Calculated properties

1. Sr(C2O4)(OH)(H2O)5⁻ (aq), distorted dodecahedral, singlet, ligand bound by 2 carboxyl O; ligand, in any protonation state: oxalate: B3LYP-D4/C-PCM with no outer waters O-H bond length of the most positive H 0.970 Å, zero-point energy 400.3 kJ/mol, coordination number of Sr 8